First-principles data

- (C_O + H) near the a-SiO₂/a-InGaZnO₄ interface (model 2), distance from interface 2 into the amorphous InGaZnO₄: 3.4 Å: HISS (remark: one site in one model; a metastable level in HSE06; the glass itself may hold the carrier; includes a wider rearrangement of the stack; the same calculation in HSE06 missed its lab check) trap energy ET − EV for the +3/+2 transition, with respect to the a-InGaZnO₄ valence band 2.93 eV, trap energy ET − EV for the +2/+1 transition, with respect to the a-InGaZnO₄ valence band 2.59 eV, trap energy ET − EV for the +1/0 transition, with respect to the a-InGaZnO₄ valence band 3.23 eV
- O vacancy with 2 Al occupying the place of 2 neighboring Hf in the interfacial region of amorphous HfO₂ on amorphous InGaZnO₄, distance from interface 1 into the amorphous HfO₂: 0.0 Å: DFT-r2SCAN (remark: one site in one model; a metastable level in HSE06; the glass itself may hold the carrier; the defect moves or rebonds away from this site; involves a charge at which the stack's own anions bond to each other; an unsure charge correction; the same calculation in HSE06 missed its lab check) trap energy ET − EV for the +2/+1 transition, with respect to the a-InGaZnO₄ valence band 0.43 eV